DFT results

Co$_9$Ag in Amm2, no. 38; PET-OMat-S (machine-learned potential); lowest zone-center optical phonon frequency (negative if imaginary) 121.9 cm-1
PbSrTi$_2$O$_6$ in P4mm, no. 99; MACE-MPA-0 (machine-learned potential); lowest zone-center optical phonon frequency (negative if imaginary) -78.42 cm-1
CsLaS$_2$ in R$\bar{3}$m, no. 166, +1% isotropic strain within the (0001) plane; PET-OMAD-S (machine-learned potential); lowest zone-center optical phonon frequency (negative if imaginary) 54.58 cm-1
MoSe$_2$, free-standing 2D crystal; PBEsol; lowest zone-center optical phonon frequency (negative if imaginary) 167.5 cm-1
YLi$_3$ in Fm$\bar{3}$m, no. 225; SevenNet-0 (machine-learned potential); lowest zone-center optical phonon frequency (negative if imaginary) 158.3 cm-1
L21-TiNi$_2$Al; EAM (force field); lowest zone-center optical phonon frequency (negative if imaginary) 169.0 cm-1
ordered Hf$_{0.5}$Zr$_{0.5}$O$_2$ in Cmmm, no. 65; LDA; lowest zone-center optical phonon frequency (negative if imaginary) 110.6 cm-1
ordered In$_{0.5}$Ga$_{0.5}$N in P3m1, no. 156, +2% isotropic strain within the (10$\bar{1}$0) plane; GFN1-xTB (tight binding); lowest zone-center optical phonon frequency (negative if imaginary) 80.39 cm-1
V2WTi in Fm-3m; PET-OMat-S (machine-learned potential); lowest zone-center optical phonon frequency (negative if imaginary) 165.7 cm-1
MgScSe$_2$I in P2/m, no. 10; PET-OMat-S+D3(BJ) (machine-learned potential); lowest zone-center optical phonon frequency (negative if imaginary) -104.3 cm-1
Ga$_2$AlP$_3$ in P3m1, no. 156; GFN1-xTB (tight binding); lowest zone-center optical phonon frequency (negative if imaginary) 66.72 cm-1
Cu$_3$Cl$_2$Br in I4/mmm, no. 139; PBE; lowest zone-center optical phonon frequency (negative if imaginary) -54.82 cm-1